At the r2SCAN+rVV10 level, K2SnTa6Br18 in R-3 shows an electron occupation of the 3p subshell per potassium atom of 6.0, an occupied K 3p band centre relative to the VBM of -14.33 eV, an electron occupation of the 5s subshell per tin atom of 2.0, an occupied Sn 5s band centre relative to the VBM of -5.69 eV, an electron occupation of the 5p subshell per tin atom of 1.4 and an electron occupation of the 5d subshell per tantalum atom of 3.8.
At the r2SCAN level, monoclinic La2Au in C2/m, monoclinic shows an electron occupation of the 5d subshell per lanthanum atom of 2.3, a barycentre of the filled part of the La 5d band referenced to the Fermi energy of -1.31 eV, an electron occupation of the 4f subshell per lanthanum atom of 0.1, a barycentre of the filled part of the La 4f band referenced to the Fermi energy of -1.41 eV, an electron occupation of the 5d subshell per gold atom of 9.5 and a barycentre of the filled part of the Au 5d band referenced to the Fermi energy of -4.97 eV.
At the r2SCAN level, orthorhombic La3YGe2C in Immm, orthorhombic shows an electron occupation of the 4p subshell per germanium atom of 3.2, a barycentre of the filled part of the Ge 4p band referenced to the Fermi energy of -1.46 eV, an electron occupation of the 2p subshell per carbon atom of 3.2 and a barycentre of the filled part of the C 2p band referenced to the Fermi energy of -2.00 eV.
At the r2SCAN level, TiZnInGa in Pmmm shows an electron occupation of the 3d subshell per titanium atom of 3.2, a barycentre of the filled part of the Ti 3d band referenced to the Fermi energy of -1.77 eV, an electron occupation of the 3d subshell per zinc atom of 9.9, a barycentre of the filled part of the Zn 3d band referenced to the Fermi energy of -7.91 eV, an electron occupation of the 5s subshell per indium atom of 1.1 and a barycentre of the filled part of the In 5s band referenced to the Fermi energy of -6.66 eV.
According to r2SCAN, orthorhombic ZrTi2Rh2In3 in Amm2, orthorhombic has an electron occupation of the 4d subshell per zirconium atom of 3.0, a barycentre of the filled part of the Zr 4d band referenced to the Fermi energy of -2.56 eV, an electron occupation of the 3d subshell per titanium atom of 2.8, a barycentre of the filled part of the Ti 3d band referenced to the Fermi energy of -2.00 eV, an electron occupation of the 4d subshell per rhodium atom of 8.3 and a barycentre of the filled part of the Rh 4d band referenced to the Fermi energy of -3.15 eV.
According to r2SCAN, K2NiF4-type barium orthoplumbate has an electron occupation of the 2p subshell per oxygen atom of 5.2 and an occupied O 2p band centre relative to the VBM of -1.24 eV.
At the r2SCAN level, rhombohedral Hf3Fe8Al in R3m, rhombohedral shows an electron occupation of the 5d subshell per hafnium atom of 3.2, a barycentre of the filled part of the Hf 5d band referenced to the Fermi energy of -2.37 eV, an electron occupation of the 3d subshell per iron atom of 6.8, a barycentre of the filled part of the Fe 3d band referenced to the Fermi energy of -2.35 eV, an electron occupation of the 3p subshell per aluminum atom of 2.5 and a barycentre of the filled part of the Al 3p band referenced to the Fermi energy of -3.38 eV.
At the r2SCAN level, Sc6PdGe2 in P-62m shows an electron occupation of the 3d subshell per scandium atom of 1.8, a barycentre of the filled part of the Sc 3d band referenced to the Fermi energy of -1.45 eV, an electron occupation of the 4d subshell per palladium atom of 9.2, a barycentre of the filled part of the Pd 4d band referenced to the Fermi energy of -3.82 eV, an electron occupation of the 4s subshell per germanium atom of 1.5 and a barycentre of the filled part of the Ge 4s band referenced to the Fermi energy of -8.48 eV.
At the r2SCAN+U level, Cr2NbV3(PO4)6 in P1 shows an electron occupation of the 3d subshell per chromium atom of 4.3, an occupied Cr 3d band centre relative to the VBM of -1.89 eV, an electron occupation of the 4d subshell per niobium atom of 2.5, an occupied Nb 4d band centre relative to the VBM of -7.16 eV, an electron occupation of the 3d subshell per vanadium atom of 3.0 and an occupied V 3d band centre relative to the VBM of -2.89 eV.
At the r2SCAN+rVV10 level, triclinic CuHTe in P-1, triclinic shows an electron occupation of the 3d subshell per copper atom of 9.8, a barycentre of the filled part of the Cu 3d band referenced to the Fermi energy of -2.95 eV, an electron occupation of the 1s subshell per hydrogen atom of 1.0, a barycentre of the filled part of the H 1s band referenced to the Fermi energy of -6.45 eV, an electron occupation of the 5s subshell per tellurium atom of 1.9 and a barycentre of the filled part of the Te 5s band referenced to the Fermi energy of -11.53 eV.
According to r2SCAN, orthorhombic Au14InGe in Amm2, orthorhombic has an electron occupation of the 5d subshell per gold atom of 9.7, a barycentre of the filled part of the Au 5d band referenced to the Fermi energy of -4.35 eV, an electron occupation of the 5s subshell per indium atom of 1.3, a barycentre of the filled part of the In 5s band referenced to the Fermi energy of -6.18 eV, an electron occupation of the 5p subshell per indium atom of 2.3 and a barycentre of the filled part of the In 5p band referenced to the Fermi energy of -4.66 eV.
According to r2SCAN, rhombohedral K3MnCrO8 in R3m, rhombohedral has an electron occupation of the 3p subshell per potassium atom of 6.0, an occupied K 3p band centre relative to the VBM of -11.33 eV, an electron occupation of the 3d subshell per manganese atom of 4.7, an occupied Mn 3d band centre relative to the VBM of -5.49 eV, an electron occupation of the 3d subshell per chromium atom of 3.9 and an occupied Cr 3d band centre relative to the VBM of -3.24 eV.
At the r2SCAN level, rhombohedral SrAgIn2 in R3m, rhombohedral shows an electron occupation of the 4d subshell per silver atom of 9.8, a barycentre of the filled part of the Ag 4d band referenced to the Fermi energy of -5.25 eV, an electron occupation of the 5s subshell per indium atom of 1.4, a barycentre of the filled part of the In 5s band referenced to the Fermi energy of -5.29 eV, an electron occupation of the 5p subshell per indium atom of 2.5 and a barycentre of the filled part of the In 5p band referenced to the Fermi energy of -2.25 eV.
At the r2SCAN level, Dy2PdGe6 in Cmce shows an electron occupation of the 4p subshell per germanium atom of 2.7 and a barycentre of the filled part of the Ge 4p band referenced to the Fermi energy of -3.46 eV.
According to r2SCAN+rVV10, orthorhombic (SCl3)(AsF6) in P212121, orthorhombic has an electron occupation of the 4s subshell per arsenic atom of 0.6, an occupied As 4s band centre relative to the VBM of -8.91 eV, an electron occupation of the 4p subshell per arsenic atom of 0.9, an occupied As 4p band centre relative to the VBM of -5.10 eV, an electron occupation of the 3p subshell per sulfur atom of 2.6 and an occupied S 3p band centre relative to the VBM of -4.73 eV.
According to r2SCAN, orthorhombic Zr3Pd4Ge2Si2 in Immm, orthorhombic has an electron occupation of the 4p subshell per germanium atom of 3.0, a barycentre of the filled part of the Ge 4p band referenced to the Fermi energy of -3.56 eV, an electron occupation of the 3p subshell per silicon atom of 3.0 and a barycentre of the filled part of the Si 3p band referenced to the Fermi energy of -4.06 eV.